Relaxed structures from a DFT study of Cr on Al's site at the threading mixed (a+c) dislocation in AlN (P63mc)

They can include metastable forms and reference structures, such as a clean host or a free molecule. Learned potentials proposed many of the starting structures, and made any amorphous part.

The defect in the dipole's cell (Al335CrN336, charge +1, net moment 2 μB), relaxed in r2SCAN:
672
Lattice="18.421 -18.8895 1.8583 18.7425 18.8895 -2.6399 0 0 9.9566" pbc="T T T"
N 22.892 11.657 -1.551
N 16.701 11.751 -1.462
Al 27.482 7.238 -1.416
N 19.83 11.697 -1.425
Al 25.934 9.856 -1.276
N 21.564 14.375 -1.281
N 15.345 14.519 -1.339
Al 13.492 9.937 -1.152
N 18.495 14.414 -1.242
Al 24.431 7.21 -1.086
Al 26.064 4.581 -1.049
Al 15.109 7.202 -1.001
Al 22.873 9.872 -1.005
Al 24.461 12.522 -1.025
N 20.396 17.098 -0.968
Al 18.258 7.213 -0.887
Al 21.366 7.201 -0.914
Al 16.654 9.918 -0.94
Al 19.787 9.892 -0.893
Al 15.138 12.654 -0.917
N 17.318 17.161 -0.941
Al 27.895 2.031 -0.766
Al 16.834 4.514 -0.8
Al 19.957 4.517 -0.772
Al 23.034 4.519 -0.845
Al 18.308 12.594 -0.787
Al 21.409 12.568 -0.823
Al 24.846 1.852 -0.675
Al 34.497 0.992 -0.629
Al 31.41 1.239 -0.647
Al 18.681 1.818 -0.581
Al 21.767 1.819 -0.605
Al 17.04 15.342 -0.569
Al 20.094 15.285 -0.568
Al 29.566 -0.485 -0.497
Al 23.577 -0.876 -0.385
Al 26.638 -0.794 -0.388
N 31.868 4.675 -0.313
Al 18.927 18.018 -0.257
Al 9.442 0.451 -0.073
Al 33.412 3.707 -0.089
Al 28.511 -3.429 0.023
N 7.097 4.415 -0.015
Al 6.554 0.778 0.055
Al 3.499 0.869 0.067
Al 27.161 -6.251 0.171
Al 13.178 -3.684 0.229
N 28.97 4.652 0.319
N 8.837 7.103 0.301
Al 5.433 3.538 0.389
Al 30.305 -6.189 0.508
N 10.375 4.272 0.477
N 27.432 7.254 0.464
N 10.407 9.923 0.455
N 8.716 -4.668 0.626
Al 8.623 3.432 0.601
N 25.893 9.883 0.608
Al 11.765 -6.374 0.702
Al 30.541 3.903 0.718
Al 7.195 6.207 0.7
N 11.966 7.121 0.651
N 7.169 -7.276 0.785
N 26.049 4.559 0.831
N 24.41 7.211 0.801
N 13.519 9.957 0.765
Al 29.01 6.411 0.878
N 15.125 7.197 0.912
N 22.847 9.889 0.887
N 24.408 12.562 0.863
Al 10.253 -9.02 0.969
Al 10.271 -3.877 0.991
N 32.685 -1.516 0.957
N 13.679 4.413 0.962
N 23.045 4.506 1.047
Al 10.363 6.123 1.04
N 18.267 7.209 1.017
N 21.363 7.2 0.982
Al 27.467 9.011 1.034
N 16.662 9.927 0.967
N 19.777 9.905 1.007
N 15.161 12.682 0.99
N 27.949 1.957 1.117
N 16.855 4.496 1.108
N 19.975 4.505 1.128
N 18.287 12.622 1.115
N 21.371 12.598 1.073
Al 8.742 -6.416 1.196
N 5.822 -4.576 1.162
N 31.448 1.375 1.248
N 24.88 1.82 1.225
Al 11.936 8.972 1.194
N 34.519 1.058 1.278
N 12.504 1.611 1.327
N 15.609 1.762 1.312
N 18.705 1.8 1.321
N 21.795 1.8 1.296
Al 25.977 6.348 1.303
N 20.023 15.321 1.331
N 16.929 15.358 1.328
Al 32.6 -3.259 1.353
N 29.565 -0.518 1.369
Al 27.614 3.747 1.386
Al 13.556 6.257 1.417
Al 24.406 8.985 1.366
Al 13.522 11.785 1.359
N 7.795 -1.97 1.495
N 20.526 -0.909 1.53
N 23.609 -0.901 1.515
N 26.675 -0.84 1.505
Al 12.163 3.437 1.539
Al 22.926 6.304 1.541
Al 15.076 9.021 1.462
Al 22.911 11.651 1.538
N 4.728 -1.836 1.605
N 11.321 -1.332 1.63
N 14.354 -0.997 1.631
N 17.441 -0.92 1.565
Al 24.613 3.631 1.639
Al 16.714 6.313 1.596
Al 19.838 6.309 1.633
Al 18.223 9.009 1.584
Al 21.332 8.988 1.552
Al 16.701 11.718 1.604
N 18.865 18.053 1.639
N 22.324 -14.388 1.713
N 19.207 -14.339 1.73
Al 7.385 -3.751 1.723
N 22.343 -3.618 1.731
Al 34.319 -0.747 1.651
Al 15.323 3.581 1.715
Al 19.833 11.683 1.654
N 19.243 -3.615 1.751
N 25.476 -3.589 1.796
Al 31.317 -0.48 1.791
N 9.415 0.484 1.789
Al 18.451 3.612 1.774
Al 21.549 3.609 1.75
N 33.386 3.789 1.781
Al 15.324 14.43 1.777
Al 18.466 14.386 1.845
Al 21.55 14.354 1.806
N 16.15 -14.273 1.887
N 20.932 -11.686 1.872
N 24.08 -11.735 1.929
N 22.548 -9.019 1.932
N 20.938 -6.317 1.872
N 24.064 -6.319 1.909
N 16.174 -3.636 1.86
N 28.694 -3.474 1.94
N 6.563 0.818 1.944
Al 23.377 0.918 1.936
Al 26.485 0.999 1.879
Al 29.6 1.434 1.933
Al 18.845 -17.976 1.956
N 17.833 -11.646 1.971
N 19.429 -8.992 1.956
N 17.841 -6.31 1.957
Al 4.4 -3.645 1.98
Al 14.13 0.832 2.007
N 3.516 0.897 1.965
Al 17.199 0.896 1.988
Al 20.284 0.905 1.972
Al 33.049 2.012 2.049
N 16.34 -8.982 2.126
N 25.694 -9.025 2.052
N 27.216 -6.256 2.081
N 13.152 -3.76 2.096
Al 17.306 17.126 2.139
Al 20.375 17.073 2.111
Al 20.734 -15.294 2.217
N 14.765 -11.61 2.242
N 14.777 -6.343 2.179
Al 19.018 -1.803 2.205
Al 22.102 -1.8 2.181
Al 25.195 -1.758 2.193
Al 28.307 -1.624 2.185
Al 11.175 0.52 2.175
Al 17.665 -15.254 2.3
Al 15.948 -1.826 2.279
Al 9.49 -1.492 2.332
Al 6.348 -1.018 2.278
Al 3.252 -0.923 2.34
N 5.455 3.573 2.296
Al 22.474 -12.616 2.424
N 13.265 -8.975 2.442
N 30.409 -6.102 2.438
Al 17.739 -4.507 2.449
Al 20.811 -4.507 2.373
Al 23.929 -4.497 2.395
Al 12.901 -1.97 2.391
Al 19.373 -12.579 2.451
Al 20.981 -9.902 2.509
Al 19.402 -7.2 2.521
Al 22.503 -7.211 2.49
Al 27.119 -4.409 2.522
N 8.639 3.439 2.493
N 30.407 3.695 2.486
Al 16.317 -12.534 2.64
Al 17.899 -9.878 2.615
Al 24.102 -9.93 2.552
Al 25.641 -7.194 2.591
N 11.713 -6.344 2.581
Al 14.718 -4.553 2.648
Al 8.196 1.593 2.649
N 7.224 6.226 2.609
N 11.723 -11.598 2.66
Al 27.242 -9.948 2.747
Al 16.343 -7.203 2.687
Al 5.116 1.744 2.658
Al 2.038 1.806 2.666
Al 28.789 -7.116 2.846
N 10.143 -3.66 2.762
Al 31.954 4.606 2.803
N 28.955 6.363 2.758
Al 14.838 -9.854 2.874
N 10.203 -8.997 2.85
N 27.421 8.982 2.917
Al 13.294 -12.48 3.03
Al 13.294 -7.209 3.004
Al 7.101 4.375 3.048
N 10.419 6.127 2.962
N 8.686 -6.362 3.075
Al 11.703 -4.554 3.096
Al 30.444 -4.288 3.069
N 32.235 -3.413 3.105
N 11.973 8.964 3.11
N 25.927 6.311 3.19
Al 11.786 -9.852 3.258
N 27.521 3.666 3.252
N 13.584 6.245 3.327
N 24.368 8.968 3.255
N 13.542 11.798 3.278
Al 10.261 -7.248 3.443
N 12.142 3.45 3.43
Al 29.08 4.623 3.435
N 22.887 6.28 3.435
Al 8.806 7.085 3.36
N 15.092 9.024 3.372
N 21.311 8.983 3.448
N 22.891 11.658 3.428
N 34.247 -0.753 3.536
N 24.552 3.588 3.53
N 16.709 6.302 3.502
N 19.814 6.294 3.533
N 18.218 9.013 3.487
Al 10.375 9.905 3.51
N 16.705 11.744 3.513
N 7.281 -3.665 3.589
N 15.301 3.562 3.622
N 21.503 3.578 3.649
Al 10.418 4.294 3.561
Al 27.481 7.239 3.563
N 19.829 11.699 3.553
Al 8.835 -4.626 3.744
N 31.307 -0.533 3.658
N 18.418 3.588 3.677
Al 11.946 7.122 3.711
Al 25.934 9.857 3.702
N 18.468 14.42 3.746
N 21.556 14.377 3.699
N 15.312 14.495 3.667
N 23.331 0.878 3.837
N 26.439 0.948 3.782
N 29.551 1.33 3.824
Al 13.494 9.939 3.826
N 18.861 -17.944 3.858
Al 7.218 -7.257 3.882
N 4.325 -3.599 3.872
N 14.103 0.798 3.902
N 17.164 0.863 3.887
N 20.243 0.872 3.873
N 33.032 2.05 3.93
Al 26.064 4.58 3.93
Al 24.431 7.21 3.893
Al 32.663 -1.615 4.049
N 11.155 0.552 4.05
Al 13.655 4.451 4.023
Al 15.11 7.202 3.977
Al 16.655 9.915 4.039
Al 22.873 9.873 3.974
Al 24.46 12.522 3.954
N 20.389 17.098 4.012
N 17.306 17.151 4.038
N 20.749 -15.268 4.12
N 18.978 -1.837 4.104
N 22.066 -1.833 4.081
N 25.166 -1.8 4.093
N 28.265 -1.698 4.086
Al 23.035 4.519 4.133
Al 18.259 7.212 4.092
Al 21.366 7.201 4.064
Al 19.787 9.893 4.086
Al 15.142 12.641 4.067
N 17.67 -15.219 4.195
N 15.908 -1.865 4.175
N 9.43 -1.384 4.234
N 6.286 -0.964 4.181
N 3.19 -0.878 4.239
Al 27.896 2.031 4.216
Al 16.834 4.514 4.178
Al 19.957 4.517 4.206
Al 18.303 12.597 4.192
Al 21.407 12.569 4.156
N 19.372 -12.558 4.347
N 22.486 -12.593 4.327
Al 5.835 -4.598 4.261
N 17.697 -4.536 4.343
N 20.784 -4.53 4.273
N 23.915 -4.52 4.301
N 12.882 -2.025 4.27
Al 31.415 1.244 4.341
Al 24.849 1.849 4.302
N 20.976 -9.894 4.409
N 19.379 -7.209 4.417
N 22.497 -7.218 4.393
N 27.112 -4.443 4.441
Al 34.505 0.999 4.361
Al 12.504 1.674 4.397
Al 15.592 1.791 4.386
Al 18.682 1.818 4.397
Al 21.769 1.818 4.373
Al 16.968 15.334 4.406
Al 20.076 15.285 4.41
N 16.299 -12.51 4.526
N 17.877 -9.871 4.507
N 24.115 -9.924 4.46
N 25.656 -7.205 4.505
N 14.657 -4.589 4.532
Al 29.576 -0.489 4.475
N 8.144 1.657 4.54
Al 17.388 -17.022 4.588
N 16.3 -7.217 4.576
Al 7.743 -2.044 4.595
Al 17.423 -0.896 4.643
Al 20.503 -0.891 4.607
Al 23.585 -0.878 4.593
Al 26.658 -0.804 4.584
N 1.989 1.845 4.565
N 5.072 1.79 4.557
N 27.272 -9.954 4.662
Al 4.7 -1.868 4.684
Al 11.293 -1.213 4.725
Al 14.341 -0.955 4.707
N 31.869 4.679 4.667
Al 18.911 18.013 4.72
Al 19.249 -14.366 4.813
Al 22.348 -14.415 4.787
N 14.798 -9.863 4.76
N 28.83 -7.134 4.762
Al 19.228 -3.598 4.829
Al 22.319 -3.599 4.803
N 13.245 -12.505 4.909
Al 20.947 -11.697 4.95
N 13.237 -7.237 4.888
Al 20.928 -6.305 4.949
Al 16.172 -3.61 4.945
Al 25.443 -3.563 4.853
Al 9.443 0.451 4.905
Al 33.412 3.712 4.89
Al 16.213 -14.303 4.981
Al 24.074 -11.748 4.998
Al 19.439 -8.989 5.037
Al 22.541 -9.017 5.006
Al 17.846 -6.296 5.04
Al 24.042 -6.306 4.982
N 11.618 -4.634 4.964
N 30.368 -4.284 4.971
Al 6.555 0.778 5.034
Al 3.501 0.869 5.046
N 7.097 4.414 4.963
Al 17.87 -11.656 5.057
N 11.738 -9.878 5.14
Al 25.67 -9.028 5.118
Al 27.181 -6.247 5.148
Al 28.617 -3.449 5.07
Al 16.368 -8.978 5.215
Al 13.178 -3.684 5.207
Al 14.82 -11.629 5.335
N 10.202 -7.28 5.323
Al 14.798 -6.322 5.273
N 28.964 4.656 5.296
N 8.835 7.098 5.277
Al 5.433 3.537 5.368
N 27.43 7.256 5.442
N 10.4 9.911 5.426
Al 13.309 -8.984 5.537
Al 30.344 -6.143 5.498
N 10.375 4.271 5.455
N 8.715 -4.668 5.605
Al 8.622 3.431 5.579
N 11.965 7.119 5.629
N 25.892 9.884 5.587
Al 11.765 -6.373 5.68
Al 30.536 3.916 5.694
Al 7.194 6.204 5.677
N 13.517 9.951 5.744
Al 11.782 -11.623 5.759
N 7.168 -7.276 5.763
N 26.049 4.559 5.81
N 24.41 7.211 5.779
N 24.408 12.562 5.841
Al 10.253 -9.02 5.947
N 32.642 -1.606 5.943
N 13.679 4.412 5.94
Al 29.008 6.414 5.858
N 15.125 7.196 5.89
N 16.662 9.926 5.947
N 22.847 9.889 5.866
Al 10.271 -3.877 5.97
N 23.044 4.506 6.025
Al 10.362 6.121 6.018
N 18.267 7.209 5.996
N 21.363 7.2 5.96
Al 27.467 9.012 6.012
N 19.776 9.905 5.985
N 15.155 12.669 5.975
N 5.818 -4.576 6.141
Al 32.227 -3.427 6.092
N 27.949 1.954 6.098
N 16.855 4.496 6.086
N 19.974 4.505 6.107
N 18.284 12.62 6.094
N 21.37 12.598 6.052
Al 8.742 -6.416 6.174
N 31.449 1.345 6.235
N 24.877 1.821 6.202
Al 11.933 8.968 6.171
N 29.554 -0.539 6.345
N 34.509 1.027 6.262
N 12.503 1.61 6.305
N 15.609 1.762 6.29
N 18.704 1.8 6.3
N 21.794 1.8 6.274
Al 25.977 6.348 6.281
Al 24.406 8.986 6.344
Al 13.523 11.775 6.345
N 20.016 15.32 6.309
N 16.906 15.355 6.306
Al 27.614 3.746 6.366
Al 13.556 6.256 6.395
Al 15.076 9.019 6.439
N 17.336 -16.991 6.484
N 7.794 -1.97 6.474
N 17.44 -0.92 6.543
N 20.524 -0.909 6.507
N 23.604 -0.901 6.492
N 26.664 -0.838 6.479
Al 12.163 3.437 6.517
Al 22.926 6.305 6.519
Al 21.332 8.988 6.53
Al 22.91 11.652 6.517
N 4.725 -1.836 6.584
N 11.321 -1.332 6.608
N 14.354 -0.997 6.61
Al 34.272 -0.799 6.616
Al 24.612 3.632 6.617
Al 16.714 6.313 6.575
Al 19.838 6.309 6.611
Al 18.222 9.01 6.562
Al 16.698 11.719 6.585
Al 19.831 11.683 6.632
N 18.856 18.05 6.617
N 22.324 -14.388 6.691
N 19.208 -14.338 6.709
Al 7.382 -3.751 6.702
N 19.241 -3.615 6.728
N 22.337 -3.618 6.706
Al 15.323 3.58 6.694
Al 21.548 3.61 6.728
Al 15.267 14.447 6.69
N 20.932 -11.686 6.85
N 16.173 -3.636 6.838
N 25.459 -3.593 6.761
Al 31.31 -0.519 6.767
N 9.415 0.483 6.768
Al 18.451 3.612 6.752
N 33.386 3.778 6.759
Al 18.452 14.388 6.81
Al 21.546 14.355 6.781
Al 18.849 -17.974 6.937
N 16.151 -14.27 6.866
N 24.079 -11.737 6.907
N 17.834 -11.645 6.949
N 19.428 -8.992 6.934
N 22.547 -9.02 6.909
N 17.841 -6.31 6.935
N 20.936 -6.317 6.85
N 24.059 -6.322 6.888
N 6.562 0.817 6.923
N 3.514 0.896 6.943
Al 23.375 0.918 6.914
Al 26.479 1 6.854
Al 29.601 1.418 6.906
N 25.69 -9.031 7.029
Al 4.395 -3.645 6.959
N 28.606 -3.478 6.971
Al 14.13 0.832 6.985
Al 17.199 0.896 6.966
Al 20.283 0.905 6.95
Al 33.046 1.997 7.022
N 16.34 -8.981 7.104
N 27.204 -6.268 7.06
N 13.152 -3.76 7.074
Al 17.292 17.122 7.106
Al 20.369 17.072 7.086
Al 20.734 -15.294 7.196
N 14.766 -11.609 7.22
N 14.776 -6.343 7.157
Al 19.016 -1.803 7.183
Al 22.097 -1.8 7.158
Al 25.184 -1.761 7.166
Al 28.274 -1.61 7.173
Al 11.175 0.52 7.153
Al 17.666 -15.251 7.28
Al 15.948 -1.826 7.257
Al 9.489 -1.492 7.31
Al 6.346 -1.019 7.257
Al 3.247 -0.924 7.318
N 5.454 3.572 7.275
Al 19.373 -12.578 7.43
Al 22.473 -12.617 7.402
N 13.265 -8.974 7.42
N 30.39 -6.162 7.42
Al 17.738 -4.507 7.427
Al 20.807 -4.507 7.351
Al 23.915 -4.498 7.37
Al 12.901 -1.97 7.369
Al 20.98 -9.903 7.488
Al 24.099 -9.934 7.531
Al 19.401 -7.2 7.499
Al 22.499 -7.214 7.468
Al 27.052 -4.43 7.512
N 8.639 3.438 7.471
N 30.409 3.692 7.458
Al 16.317 -12.533 7.618
N 11.722 -11.597 7.639
Al 17.898 -9.878 7.594
Al 25.63 -7.204 7.57
N 11.713 -6.343 7.559
Al 14.717 -4.553 7.626
Al 8.196 1.592 7.628
Al 5.115 1.743 7.636
Al 2.035 1.803 7.644
N 7.222 6.223 7.586
Al 27.237 -9.956 7.722
Al 16.342 -7.203 7.666
N 10.143 -3.66 7.741
N 28.956 6.361 7.737
N 10.202 -8.996 7.828
Al 28.763 -7.144 7.833
Al 31.956 4.6 7.779
Al 14.838 -9.853 7.852
Cr 30.318 -4.282 7.94
N 10.418 6.125 7.941
N 27.421 8.981 7.895
Al 13.295 -12.476 8.01
Al 13.294 -7.208 7.982
N 32.128 -3.475 7.994
Al 7.101 4.373 8.026
N 8.686 -6.362 8.053
Al 11.703 -4.554 8.074
N 11.969 8.961 8.089
Al 11.786 -9.851 8.237
N 27.522 3.667 8.231
N 25.927 6.311 8.168
N 24.369 8.967 8.233
N 13.584 6.245 8.305
Al 8.803 7.08 8.339
N 13.532 11.803 8.257
Al 10.261 -7.247 8.421
N 12.142 3.45 8.409
Al 29.084 4.62 8.413
N 22.887 6.28 8.414
N 15.09 9.026 8.35
N 21.311 8.982 8.426
N 34.225 -0.772 8.507
N 24.551 3.59 8.508
Al 10.418 4.293 8.539
N 16.709 6.303 8.48
N 19.814 6.295 8.511
N 18.217 9.015 8.465
Al 10.362 9.888 8.495
N 7.28 -3.665 8.568
N 31.29 -0.549 8.641
N 15.3 3.562 8.6
N 21.502 3.579 8.627
Al 8.835 -4.625 8.722
N 18.417 3.588 8.656
Al 11.946 7.12 8.69
N 18.858 -17.949 8.837
N 4.322 -3.599 8.85
N 23.328 0.88 8.816
N 26.434 0.951 8.758
N 29.547 1.326 8.795
Al 7.217 -7.257 8.861
N 14.103 0.798 8.881
N 17.163 0.863 8.866
N 20.241 0.872 8.851
N 33.028 2.044 8.903
Al 32.637 -1.646 9.001
N 11.155 0.552 9.028
Al 13.655 4.451 9.001
N 20.748 -15.269 9.098
N 18.976 -1.837 9.083
N 22.06 -1.833 9.059
N 25.153 -1.799 9.069
N 28.239 -1.677 9.067
N 17.667 -15.226 9.174
Al 5.834 -4.598 9.238
N 12.881 -2.025 9.248
N 15.906 -1.865 9.153
N 9.429 -1.383 9.212
N 6.285 -0.964 9.159
N 3.186 -0.879 9.218
N 19.37 -12.561 9.326
N 22.484 -12.595 9.305
N 17.695 -4.536 9.321
N 20.776 -4.531 9.251
N 23.891 -4.521 9.277
N 20.975 -9.896 9.387
N 24.111 -9.927 9.438
N 19.376 -7.21 9.395
N 22.491 -7.221 9.372
N 27.024 -4.451 9.419
Al 12.504 1.674 9.376
Al 15.591 1.791 9.364
N 16.298 -12.514 9.504
N 17.876 -9.873 9.486
N 25.642 -7.214 9.482
N 14.656 -4.589 9.511
N 8.143 1.658 9.519
N 1.986 1.844 9.543
N 5.071 1.79 9.535
Al 17.379 -17.035 9.563
N 27.265 -9.965 9.639
N 16.299 -7.218 9.555
Al 7.742 -2.044 9.573
Al 17.422 -0.896 9.621
Al 20.5 -0.89 9.585
N 14.798 -9.864 9.738
N 28.795 -7.174 9.746
N 30.078 -4.448 9.656
Al 4.698 -1.868 9.661
Al 11.292 -1.213 9.703
Al 14.34 -0.955 9.686
Al 19.247 -14.37 9.791
Al 22.347 -14.417 9.765
Al 19.224 -3.597 9.808
Al 22.306 -3.599 9.783
Al 25.403 -3.561 9.844
N 13.246 -12.509 9.888
Al 20.945 -11.699 9.928
N 13.237 -7.237 9.866
Al 20.925 -6.305 9.928
N 11.619 -4.635 9.942
Al 16.171 -3.61 9.923
Al 16.211 -14.309 9.958
Al 24.073 -11.75 9.976
Al 17.869 -11.658 10.036
Al 19.438 -8.99 10.016
Al 22.539 -9.019 9.984
Al 17.845 -6.297 10.019
Al 24.034 -6.307 9.96
N 11.739 -9.879 10.118
Al 25.667 -9.033 10.097
Al 16.367 -8.979 10.194
Al 14.82 -11.631 10.314
N 10.203 -7.28 10.301
Al 14.798 -6.322 10.252
Al 13.309 -8.985 10.515
Al 11.784 -11.624 10.737
N 17.332 -16.996 11.459
